Computed values

Compound  Space group  Case  Theory  Remark  Result
Y4GeBiSe2  P2/m  substitutional Pb impurity at the Bi site (PbBi), 1 in 4  DFT (LDA)  -  DOS near E_F (about ±0.4 eV) 0.265 states/eV per atom
Ba5SnS6  C2/m  (010) surface, 13.3 Å film  DFT (LDA)  -  VBM depth below vacuum 3.36 eV
Ti2TaBi  P4/mmm  (110) surface, 7.4 Å film  DFT-r2SCAN  -  average nearest-neighbor distance 2.794 angstrom; distance between the top and bottom atomic planes of the slab 5.899 angstrom; smallest interatomic separation 2.703 angstrom
WC-type ZrSe  -  (11-20) surface, 21.2 Å film  DFT-PBEsol  -  DOS near E_F (about ±0.2 eV) 0.503 states/eV per atom
NbMo3S4Se4  Pmm2  Te substituting for Se (next to 3 Mo), 1 in 8  rVV10  -  DOS near E_F (about ±0.4 eV) 0.374 states/eV per atom
YTiIr2Al  I-4m2  (100) surface, 4.0 Å film  DFT-HSE06  doubtful: it includes the strain energy of another functional's geometry  E_surf 1.75 J m-2
Hg2Zn3S2Te3  Imm2  (010) surface, 4.2 Å film  AM05  -  VBM depth below vacuum 4.69 eV
Ni2Cu2Al3  R3m  (11-20) surface, 6.7 Å film  DFT-r2SCAN  -  E_surf 1.49 J m-2
Y3Se2S2  C2/m  (001) surface, 6.8 Å film  WC  -  work function φ 3.85 eV
Y2NiZn7  P-4m2  neutral Ni-on-Zn antisite (NiZn) (site 5 of 5), 30-atom cell, from the pure elements  DFT-r2SCAN  -  formation enthalpy 0.13 eV
PtSnNb2S8  Pm  sheet, 1 layer  DFT-HSE06  doubtful: it includes the strain energy of another functional's geometry  formation enthalpy -0.75 eV per atom
Pd4Ni2Ge2Si  Amm2  (010) surface, 10.9 Å film  DFT-HSE06  -  calculated band gap 0.00 eV
MgHf4In5  P4/mmm  (101) surface, 12.2 Å film  r2SCAN+D3(BJ)  -  E_surf 1.70 J m-2
AuTeH  P-1  substitutional Bi impurity at the Te site (BiTe), 1 in 12  r2SCAN+D3(BJ)  -  DOS near E_F (about ±0.4 eV) 0.101 states/eV per atom
Ru7CoAl8  Cmmm  neutral Al-site vacancy (VAl) (next to 8 Ru), 32-atom cell, from the pure elements  SevenNet-0 (machine-learned potential)  -  formation enthalpy 4.50 eV
Sc6Zr3SO2  C2/m  -  DFT-PBEsol  -  DOS near E_F (about ±0.4 eV) 0.956 states/eV per atom; G_VRH 33.93 GPa; E_VRH 90.43 GPa; highest phonon frequency at q = 0 for the cell used in the calculation 454.7 1/cm; enthalpy of mixing ΔH_mix from the Cmmm end members Sc2ZrO and Sc2ZrS 30.65 meV per atom; Poisson's ratio from the Hill-averaged bulk and shear moduli 0.333
KLi2As  Pmmn  -  MACE-MPA-0 (machine-learned potential)  -  formation enthalpy -0.59 eV per atom
Mn3Fe4  C2/m  (100) surface, 8.0 Å film  DFT-r2SCAN  doubtful  E_surf 1.95 J m-2
Cd3Zn4Te7  P1  substitutional Bi impurity at the Te site (BiTe) (site 3 of 7), 1 in 14  DFT (LDA)  doubtful: it includes the strain energy of another functional's geometry  substitution energy 1.68 eV
TiSn2S2Se4  Cm  Bi substituting for Se (site 1 of 4), 1 in 12  vdW-DF-cx  doubtful: it includes the strain energy of another functional's geometry  substitution energy 0.58 eV
Rh2Pd  I4/mmm  substitutional Ru impurity at the Rh site (RuRh), 1 in 18  r2SCAN+rVV10  -  substitution energy 0.02 eV
Mg2Sc2Ir4B  I4/mmm  -  DFT (LDA)  -  DOS near E_F (about ±0.4 eV) 0.283 states/eV per atom
RbKMn2F6  I-42m  -  RPA@r2SCAN  not the ground state; doubtful: it includes the strain energy of another functional's geometry  formation enthalpy -3.01 eV per atom
CdSnPSb  P1  Pb substituting for Sn, 1 in 10  DFT-PBEsol  -  substitution energy 0.61 eV